Computed values

MACE-MPA-0 (machine-learned potential) predicts that Ti2TaCo6Al3 (Pmm2) has a formation energy of -0.35 eV per atom.
r2SCAN+rVV10 gives a sheet of graphite (C) (P63/mmc) (4 layers) a cleavage energy of 0.42 J/m².
HSE06 gives LiCuO (C2/m) a computed widest gap near the Fermi level of 2.748 eV and a computed gap between filled and empty levels of 2.748 eV.
r²SCAN gives Hf4CN3 (Pm-3m) a density of states within about 0.4 eV of the Fermi level of 0.238 states/eV per atom.
PET-OMat-S (machine-learned potential) predicts that the (100) surface of CaMn2Pb2 (I4/mmm) (4.5 Å film) (remark: not the ground state) has a surface energy of 0.61 J/m².
optB88-vdW gives a neutral Si antisite on the Pb site (site 1 of 2) in Pb6SiO8 (P6_3mc) (pure-element reservoirs, 30-atom supercell) a formation energy of -0.86 eV.
In the lab, SiO2 (phase not stated) shows an electron affinity of 0.9 eV. WC gives a (001) slab of low cristobalite (SiO2) (7.1 Å thin film) an electron affinity of 3.95 eV.
PBEsol predicts that a (10-10) slab of GaSc2N3 (P-3m1) (10.9 Å thin film) has an ionization potential of 4.38 eV.
When ZnSe (F-43m) is measured, the ionisation energy is 6.82 eV (vacuum-cleaved surface). LDA gives a (10-10) slab of wurtzite ZnSe (P6_3mc) (13.8 Å thin film) an ionization potential of 5.84 eV.
PET-OMAD-S (machine-learned potential) gives WMo2 (Cmcm) a formation energy of 0.00 eV per atom.
LDA predicts that a (11-20) slab of Cu3Zn (R-3m) (7.6 Å thin film) has a surface energy of 1.79 J/m².
PBE predicts that Mg3ZnO4 (Pm-3m) has a highest zone-centre vibration of the computed cell of 499.5 cm⁻¹ and an energy of mixing from MgO and ZnO in the Fm-3m structure of -4.715 meV/atom.
HSE06@PBE gives a (110) slab of ZrGeTe4 (Cmc2_1) (7.7 Å thin film) a computed smallest direct gap of 0.999 eV.
LAK predicts that the (11-20) surface of Cd5S2SeTe2 (R3m) (6.5 Å film) has a computed smallest direct gap of 1.988 eV.
r²SCAN predicts that the (11-20) surface of TiNbAlC (P-6m2) (7.7 Å film) has a work function of 3.41 eV.
MS2 predicts that the (001) surface of C54 TiSi2 (Fddd) (6.4 Å film) has a density of states within about 0.2 eV of the Fermi level of 0.832 states/eV per atom.
Experimentally, PbTe (cubic, Fm-3m) has an electron affinity of 4.6 eV (298 K). vdW-DF2 gives the (110) surface of rock-salt PbTe (Fm-3m) (4.6 Å film) an electron affinity of 3.70 eV.
LDA gives Bi substituting for Ge in GeSnO4 (Cmmm) (1 in 4) (remark: doubtful: it includes the strain energy of another functional's geometry) a substitution energy of 3.78 eV.
PET-OMat-S (machine-learned potential) gives TiVO4 (Cm) a volume of 12.2 Å³ per atom.
PBE gives a (100) slab of ScBS3 (I-4m2) (6.8 Å thin film) an ionization potential of 6.09 eV.
PBEsol predicts that the (100) surface of KCuMnS2 (I-4m2) (3.9 Å film) has a net magnetic moment of 1.00 μB per atom.
When the (001) surface of MgO (Fm-3m) is measured, the surface energy is 1.15 J/m² (rock-salt, (001) face). PBE predicts that a (001) slab of B1 MgO (17.0 Å thin film) has a surface energy of 0.89 J/m².
HSE06@PBE predicts that a neutral Sn antisite on the Pb site in PbSnS2 (R-3m) (calculated in a cell of 28 atoms) has a computed gap between filled and empty levels of 0.141 eV.
r²SCAN predicts that a neutral Cu vacancy defect in CuFeMn2O6 (R3) (calculated in a cell of 40 atoms) has a net spin moment of the cell of 5 μB and a largest spin moment on one atom of 3.708 μB.